Calculated properties

We ran r2SCAN meta-GGA on Fe₂CoRh₉ in P4/mmm, no. 123 and found that its field gradient Vzz (Fe) is -0.26 ×10²¹ V/m², its field gradient's asymmetry (Fe) is 0.00, its field gradient Vzz (Co) is 0.96 ×10²¹ V/m², its field gradient's asymmetry (Co) is 0.00, its quadrupole coupling size (Co) is 9.74 MHz and its highest NQR line (Co) is 2.09 MHz. We ran r2SCAN meta-GGA on La2Ni2GeP in P-6m2 and found that its field gradient Vzz (La) is -7.58 ×10²¹ V/m², its field gradient's asymmetry (La) is 0.00, its quadrupole coupling size (La) is 37.8 MHz, its highest NQR line (La) is 8.10 MHz, its field gradient Vzz (Ge) is 1.24 ×10²¹ V/m² and its field gradient's asymmetry (Ge) is 0.00.